Calculated properties

crystal & symmetry & system & method & remark & result \\
\hline
ordered BaAu3Si0.5Ge0.5 & P4mm, tetragonal & - & PBEsol & - & volume 22.7 Å^3/atom \\
niobium subcarbide (Nb2C) & P-3m1, trigonal & aluminum-on-niobium substitution (Al_{Nb}), 1/18 substitution & r2SCAN & - & length of lattice vector a 3.127 Å; c 4.965 Å; mean distance between the dopant and its 3 nearest neighbours 2.250 Å; relative change in volume per atom -0.706 % \\
NaGaAs & C2/m & (001) surface, 14.2 Å film & HSE06 & - & average nearest-neighbour interatomic distance 2.662 Å; slab thickness d between the centres of the outermost atoms 11.82 Å; shortest interatomic contact 2.526 Å \\
AlCl6Co & - & 2D form & r²SCAN+rVV10 & - & ionisation energy 7.53 eV \\
ordered Ga0.5Al0.5As0.5Sb0.5 (010) & Pmc21, orthorhombic & 14.4 Å thin film & HSE06 & - & ionisation energy 4.99 eV \\
BiSbGeO5 & Cm & - & r2SCAN & - & hole effective mass (harmonic mean over directions) 3.277 m_0; mixing enthalpy with respect to Cmc21 Bi2GeO5 and Cmc21 Sb2GeO5 5.631 meV per atom \\
Hf5IrNi2 & Fmmm & - & LDA & - & electronic density of states near the Fermi level (within about 0.4 eV) 1.005 states/eV per atom \\
Au2IrMg3 & P4/mmm, tetragonal & - & r2SCAN & - & length of lattice vector a 3.159 Å; c 9.929 Å; ρ 11.05 g/cm³; average nearest-neighbour interatomic distance 2.755 Å; shortest interatomic contact 2.680 Å \\
Y5Al3C4 & P4/mbm & B substituting for C (next to 2 Al), 6.25% B & r2SCAN & - & electronic density of states near the Fermi level (within about 0.4 eV) 0.268 states/eV per atom \\
germanium(IV) nitride (Ge3N4) & - & film, in (0001) orientation,, approximately 8 Å thick, with P on the outermost N sites & PBEsol & - & ionisation energy 5.78 eV \\
PScSeZr & R3m, rhombohedral & neutral selenium self-interstitial (Se_{i}), 52-atom simulation cell & HSE06 & - & electronic density of states near the Fermi level (within about 0.4 eV) 0.280 states/eV per atom \\
Pt2Se8SnTi & - & aluminum-on-platinum substitution (Al_{Pt}) (site 1 of 2) in a sheet, 1/6 substitution & r2SCAN & - & calculated maximum gap around the Fermi energy 0.708 eV; calculated gap between the highest occupied and lowest unoccupied levels 0.000 eV \\
AsNaSSe & Cc, monoclinic & magnesium-on-sodium substitution (Mg_{Na}), 1/8 substitution & PBEsol & - & ΔE_sub -0.51 eV \\
indium monosulfide (InS) & - & 2D form & TM & - & calculated maximum gap around the Fermi energy 1.910 eV; calculated gap between the highest occupied and lowest unoccupied levels 1.910 eV \\
As2AuCs5 (11-20) & R-3m, rhombohedral & 6.1 Å thin film & r2SCAN & - & electron affinity (EA) 1.08 eV \\
CSSc4Se2 & Cmmm, orthorhombic & - & HISS & - & B0 105 GPa \\
TaRuCoZn & F-43m & Pt substituting for Ru, 1 in 8 & LDA & doubtful: it includes the strain energy of another functional's geometry & ΔE_sub -0.13 eV \\
sodium titanium disulfide (NaTiS2) & - & film, in (11-20) orientation,, approximately 10 Å thick, with Li on the outermost Na sites & PBEsol & - & largest on-site spin moment 0.252 Bohr magnetons \\
NbO4Ti (110) & I41md, tetragonal & 9.4 Å thin film & PBEsol & - & ionisation energy 4.84 eV \\
TaW (010) & P-1, triclinic & 10.5 Å thin film & r2SCAN & - & electronic density of states near the Fermi level (within about 0.2 eV) 0.784 states/eV per atom \\
MgZn2-type BaMg2 & - & neutral missing magnesium atom (V_{Mg}) (12-fold site), 36-atom simulation cell & r2SCAN & - & mean radial shift ⟨Δr⟩ of the defect's first neighbours (negative if inward) 0.023 Å; maximum atomic displacement in the host lattice 0.141 Å \\
rock-salt NbC & Fm-3m & Si substituting for Nb, 1 in 16 & PET-MAD-S 1.6 (machine-learned potential) & - & ΔE_sub 3.22 eV \\
CaMg2Ir & Cmcm & (001) surface, 12.0 Å film & PBEsol & - & electronic density of states near the Fermi level (within about 0.2 eV) 0.372 states/eV per atom \\
HgMnF6 & R-3 & neutral H interstitial, 32-atom cell & HSE06 & doubtful & calculated maximum gap around the Fermi energy 2.719 eV \\
Mo4Ta5 (110) & I4/mmm, tetragonal & 20.4 Å thin film & r2SCAN & - & average nearest-neighbour interatomic distance 2.740 Å; slab thickness d between the centres of the outermost atoms 18.16 Å; shortest interatomic contact 2.712 Å \\
LaLuO3 & C2/m & - & PBEsol & - & orientationally averaged electronic relative permittivity εr,∞ 4.751; direction-averaged n(0) 2.180 \\
BHf3Se3 (010) & P21/m, monoclinic & 5.3 Å thin film & r2SCAN & - & calculated band gap Eg 0.00 eV \\
tantalum dioxide (TaO2) & I41/a, tetragonal & - & SevenNet-0 (machine-learned potential) & - & volume 11.9 Å^3/atom \\
Mo8NbSi6V & C2, monoclinic & neutral missing silicon atom (Va_{Si}) (next to 8 Mo, 1 Nb and 1 V), 32-site supercell, all Δμ = 0 relative to the elemental phases & PET-OMat-S (machine-learned potential) & - & formation energy E_f 3.44 eV \\
niobium disulphide (NbS2) & - & bismuth-on-niobium substitution (Bi_{Nb}) in a sheet, 1/12 substitution & LDA & - & electron work function 5.60 eV \\
Ca4CoMg2Rh3 & C2, monoclinic & - & r2SCAN & - & magnetic moment 0.13 μ_B/atom \\
Y4Sc3 & I4/mmm & (101) surface, 6.8 Å film & optPBE-vdW & - & electronic density of states near the Fermi level (within about 0.2 eV) 2.094 states/eV per atom \\